When the isolated neutral I–Hf diatomic system (sign convention: + for a positive Hf end, state: lowest found) is calculated with scalar-relativistic r2SCAN, the net electric dipole at a pair distance of 1.5 Å is 0.63 D, the net electric dipole at a pair distance of 1.6 Å is 1.33 D, the net electric dipole at a pair distance of 1.8 Å is 1.04 D, the net electric dipole at a pair distance of 2 Å is 0.42 D, the net electric dipole at a pair distance of 2.2 Å is 0.01 D and the net electric dipole at a pair distance of 2.4 Å is 0.06 D. We ran r2SCAN on fcc Al(111) surface covered by a thin Ru layer quenched from the melt (layer with 29 atoms nm⁻², mean of 2 structures, cell cross-section 111 Å²) (remark: not checked against measurements; a learned potential made the layer; so thin a layer can crystallize, which makes the result depend on the cell) and found that its fraction of reflected electrons with conserved in-plane wavevector is 0.29 and its probability of electron reflection into another band is 0.11. We ran PBEsol + a Boltzmann size-effect model on hexagonal strontium nickel germanide SrNi2Ge (space group P63/mmc, no. 194) (monocrystalline, zero surface specularity, mean over crystallographic orientations) (remark: not checked against measurements; its bulk resistivity comes from a calculation that missed its lab check) and found that its electrical resistivity at T = 295 K for a square cross-section interconnect line with 5 nm width is 116 uOhm cm, its electrical resistivity at T = 295 K for a square cross-section interconnect line with 10 nm width is 72.0 uOhm cm, its electrical resistivity at T = 295 K for a square cross-section interconnect line with 20 nm width is 50.2 uOhm cm and its electrical resistivity at T = 295 K for a square cross-section interconnect line with 50 nm width is 38.1 uOhm cm. When N(O) in alpha-quartz silica (space group P3221, no. 154) (charge +1, spin 1, about C1 symmetry, nucleus: O with 2 Si at 1.58 to 1.64 Å, 2.69 Å from the atom with the most spin) is calculated with HSE06 (remark: HSE06, which gave the structure, may spread the hole too far), the oxygen-17 hyperfine interaction tensor eigenvalue closest to zero is 1.43 MHz, the principal component of A(¹⁷O) with the second-largest magnitude is 2.30 MHz, the largest-magnitude principal value of the ¹⁷O hyperfine tensor is -5.69 MHz and the core-polarization contribution to the ¹⁷O isotropic hyperfine coupling constant is 2.20 MHz. We ran rev-vdW-DF2 on a single Bi adatom on monolayer WSe2 (unreacted with the surface) (remark: the same calculation in r2SCAN+rVV10 missed its lab check) and found that its adatom binding energy E_b, free-atom reference (positive = bound) is 0.34 eV. We ran ωB97M-V//ωB97X-D3(BJ) on the bimolecular oxidative-addition reaction between RhCl(PF3)2(g) and H2O(g) producing RhH(OH)Cl(PF3)2(g) (remark: this method missed its lab check on transition metals' reaction enthalpies; a species has a lower, rearranged form) and found that its ΔH_r(T = 298 K) is 23.1 kJ/mol, its reaction Gibbs energy Δ_rG at 100 °C and 1 bar is 78.3 kJ/mol, its reaction Gibbs energy Δ_rG at 200 °C and 1 bar is 93.1 kJ/mol, its reaction Gibbs energy Δ_rG at 300 °C and 1 bar is 107.7 kJ/mol and its reaction Gibbs energy Δ_rG at 400 °C and 1 bar is 122.0 kJ/mol. We ran r2SCAN+rVV10 on the reaction MoOF4 → MoOF3* + F* at a full inhibitor layer of aniline (bound by aniline → C6H6N* + ½ H2; 2.6 per nm²) on clean Mo(110) (lateral cell area: 1.54 nm²) (remark: not checked against measurements; the adsorbed precursor is ionized, so this holds only at about one per cell; the inhibitors move aside, over an unknown barrier; the top may be a constrained point on the way into the layer) and found that its E_a from the adsorbed state is 1.21 eV. When Pt in place of one Rh atom 2.2 Å below the Rh(111) surface is calculated with r2SCAN+rVV10 on rescaled rev-vdW-DF2 geometries (remark: the same calculation in rev-vdW-DF2 missed its lab check on pure metals; the slab may have a lower magnetic state), the energy to replace one rhodium atom with platinum using the elemental solids as reservoirs is 0.00 eV and the solute segregation energy (zero at the corresponding site 4.3 Å deep, negative where this site is more stable) is 0.08 eV. We ran scalar-relativistic MP2 on the isolated neutral O–Ge diatomic system (lowest electronic state found, head-on collision, vs. center-of-mass energy) (remark: not checked against measurements) and found that its minimum interatomic separation R_min in a collision at 1 eV is 1.233 Å, its minimum interatomic separation R_min in a collision at 3 eV is 1.203 Å, its minimum interatomic separation R_min in a collision at 10 eV is 1.127 Å, its minimum interatomic separation R_min in a collision at 30 eV is 1.001 Å, its minimum interatomic separation R_min in a collision at 100 eV is 0.804 Å and its minimum interatomic separation R_min in a collision at 300 eV is 0.591 Å. We ran ωB97X-D3(BJ) on the homogeneous gas-phase protolytic reaction between HfI4 and HCl producing HfClI3 and HI and found that its ΔS‡(298 K, 1 bar) relative to separated reactants on the singlet surface is -127.4 J/(mol K) and its ZPVE term in the enthalpy barrier for the singlet channel with respect to infinitely separated reactants is -5.3 kJ/mol. We ran HSE06-D3(BJ) on r2SCAN+rVV10 geometries on antiparallel (AP) bilayer HfSe2 at 50% of the sliding displacement from AbC/AcB to AbC/BaC (under -2% biaxial strain, stacking listed bottom to top, anions in uppercase) (remark: not checked against measurements; sensitive to the layer spacing, which this method didn't relax) and found that its energy referenced to the AbC AcB stacking order is 18.75 meV per unit cell. When the reaction Ru(dmbd)(CO)3 → Ru(dmbd)(CO)2* + CO* (Ru(dmbd)(CO)3 = tricarbonyl(2,3-dimethylbutadiene)ruthenium) at a full inhibitor layer of butanal (bound by butanal → C4H7O* + ½ H2; 3.8 per nm²) on clean Ru(0001) (lateral cell area: 1.57 nm²) is calculated with r2SCAN+rVV10 (remark: not checked against measurements; the inhibitors move aside, over an unknown barrier), the energy of the adsorbed products relative to the separated reactants is -0.85 eV. We ran r2SCAN+rVV10//rev-vdW-DF2 on CH3C(CH2)CH3(ads) on NiAl(110) with Al/Ni termination (remark: the same calculation in rev-vdW-DF2 missed its lab check on binding energies) and found that its harmonic free energy of adsorption at 10 Pa and 200 °C is 0.60 eV, its harmonic free energy of adsorption at 10 Pa and 300 °C is 0.82 eV and its harmonic free energy of adsorption at 10 Pa and 400 °C is 1.05 eV. When the removal of one surface atom as H2O(g) on initially bare α-Al2O3(0001), after adsorbing 7.3 HF per nm² (1.37 nm² cell) is calculated with RPBE//r2SCAN+rVV10 (remark: not checked against measurements; a rebuilt layer, which a real surface needn't reach; an upper bound), the lowest removal energy found among the sites, with any ligands supplied by the surface is 0.97 eV. We ran HSE06 on r2SCAN geometries on a Ga atom (bonded to 4 O; 3.20 Å from the defect) at interstitial H (charge -1; as H on metal; nearest metals Ga at 1.6 Å, Ga at 2.0 Å, Ga at 2.7 Å, Ga at 2.8 Å and Ga at 3.2 Å) in Ga2O3 (amorphous) (remark: such values missed their lab check; a learned potential made the glass; usually not the lowest form at this charge) and found that its nuclear quadrupole coupling constant C_Q of ⁷¹Ga is 17.7 MHz. We ran ωB97M-V//ωB97X-D3(BJ) on the gas-phase dissociation MoMeF⁻ → MoF⁻ + CH3 (remark: not checked against measurements; a ground state's spin is unsure) and found that its ΔE_diss(0 K) is 2.49 eV. When the gas-phase dissociation BEt3 → BEt2 + C2H5 is calculated with B2GP-PLYP-D3(BJ)//ωB97X-D3(BJ) (remark: not checked against measurements), the energy required to break the bond at T = 0 K is 4.15 eV. When the gas-phase reaction In(OMe)3 + H2S → In(OMe)2(SH) + MeOH is calculated with r2SCAN-D4//PBE0-D3(BJ) (remark: not checked against measurements; the reactants first form a complex; the barrier from the reactants' complex may be much higher), the one-step barrier height in enthalpy at 298 K with respect to the free reactants is -57.4 kJ/mol. When an In atom (bonded to 4 O; to 5 O without the defect; 2.37 Å from the defect) at an O vacancy holding two H (charge +2; as one H on metal and a hydroxyl; the missing O was bonded to 2 In and 1 Ga; nearest metals Ga at 1.7 Å, In at 2.0 Å, In at 2.4 Å, Ga at 3.3 Å and Zn at 3.8 Å) in a-InGaZnO4 (low density, 4.75 g/cc) is calculated with LAK on r2SCAN geometries (remark: such values missed their lab check, which had only other elements; a learned potential made the glass), the ¹¹⁵In NQCC (C_Q) is -412 MHz. When Bi on graphene (one adsorbed atom) (before reaction with the surface) is calculated with rev-vdW-DF2 (remark: the same calculation in r2SCAN+rVV10 missed its lab check), the adatom binding energy E_b, free-atom reference (positive = bound) is 0.19 eV. We ran r2SCAN on the P21/c monoclinic phase of ZrO2 with Ge dopants occupying 18.8% of cation sites (cell and ions relaxed to zero stress, single Zr26Ge6O64 SQS cell) (remark: not checked against measurements; the monoclinic phase is strongly distorted) and found that its calculated electronic band gap (counting any defect levels) is 4.1 eV. We ran r2SCAN on HSE06 geometries on Tc(i) in diamond cubic silicon (space group Fd-3m, no. 227) (charge -1, spin 1, about Td symmetry, nucleus: Si with 4 Si at 2.35 to 2.36 Å, 4.49 Å from the atom with the most spin, mean of 12 alike) (remark: sensitive to the k-mesh) and found that its spin density integrated over the atom's Voronoi cell is 0.011 electrons. We ran TASK on r2SCAN geometries on N-doped 3C-SiC (F-43m) with 6.25% of the C sites substituted (3.0×10²¹ cm⁻³) (without spin-orbit coupling, periodic arrangement of neutral dopant atoms, undoped bulk r2SCAN cell dimensions) (remark: not checked against measurements) and found that its conduction band edge shift ΔE_c on doping (lowest split level) is -0.392 eV, its CB-edge spectral weight in the lowest split level is 32 %, its doping-induced shift of the second-lowest level of the split conduction band edge is -0.056 eV and its spectral weight of the first excited sublevel of the split conduction band minimum (CBM) is 67 %. When an O atom (bonded to 4 In; 2.76 Å from the defect) at an O vacancy holding two H (charge 0; as two H on metals; the missing O was bonded to 4 In; nearest metals In at 2.1 Å, In at 2.2 Å, In at 2.3 Å, In at 2.3 Å and In at 3.4 Å) in a-InGaZnO (In:Ga:Zn = 10:1:1) is calculated with LAK on r2SCAN geometries (remark: such values missed their lab check; a learned potential made the glass), the C_Q (e²qQ/h) of ¹⁷O is 1.70 MHz.